DFT results

scalar-relativistic r²SCAN predicts that an isolated pair of neutral Ne and Te atoms (lowest electronic state found, spin-unrestricted) has a number of spin-up minus spin-down electrons with the atoms 3 Å apart of 2 and a number of spin-up minus spin-down electrons with the atoms 3.25 Å apart of 2.
ωB97M-V/SMD//B3LYP-D4 gives the transition state in the aqueous cleavage of the Si-O bond of Si(CH3)3-OH (a cluster model of a low-k organosilicate) by H3PO4 (3 further explicit waters, etchant at 1 mol/L, direct path with no adduct; at this point: Si-O forms and Si-O breaks) (remark: a structure keeps a stray imaginary mode) a Wiberg bond order (WBO) of the silicon–oxygen bond to the leaving group of 0.46, a partial charge on the central Si from IAO population analysis of 1.52 e, a net atomic charge of the leaving O from IAO population analysis of -0.71 e and a Wiberg index for the partially formed Si-O bond of 0.18.
r²SCAN gives ZrO2 in the antipolar orthorhombic phase, space group Pbca (No. 61) (on a (111) polar-phase template at +3% epitaxial strain, each phase in its own minimum-energy orientation) (remark: not checked against measurements) a shortest pseudocubic lattice parameter of 5.122 Å, an intermediate pseudo-cubic cell parameter of 5.154 Å and a long-axis lattice parameter of the pseudocubic cell of 5.339 Å.
HSE06-D3//r²SCAN+rVV10 predicts that monatomic O adsorbed on the NH2- and H-covered (10-10) face of GaN (one NH2 on every outermost Ga, one H on every outermost N) (adsorbate surface density 1.01 × 10¹⁸ m⁻²) (remark: not checked against measurements; at best metastable, as a reacted form is lower in r2SCAN+rVV10) has an adsorption energy (negative if bound) of -2.74 eV and an adsorption energy with respect to 1/2 O2(g) of -0.03 eV.